First-principles data

cubic Au3Cd (space group No. 221), at 6 GPa
functional: vdW-DF-C09
calculated band gap: 0.0 eV

orthorhombic HfTi2Ta3N6 (space group No. 25)
functional: rev-vdW-DF2
calculated band gap: 0.0 eV

orthorhombic MnAg3 (space group No. 25)
functional: r²SCAN
calculated band gap: 0.0 eV

rhombohedral PtBiSb (space group No. 146), -1% biaxial strain in the (0001) plane
functional: LAK
calculated band gap: 0.0 eV

hexagonal nickel(II) telluride
functional: rSCAN
calculated band gap: 0.0 eV

trigonal Ge2SbAlTe5 (space group No. 156)
functional: MS2
calculated band gap: 0.0 eV

AgBiCr2O8 (space group I-4)
functional: GGA-PBE
calculated band gap: 1.3 eV

Cd8SSe7 (space group Pm)
functional: GGA-PBEsol
calculated band gap: 0.6 eV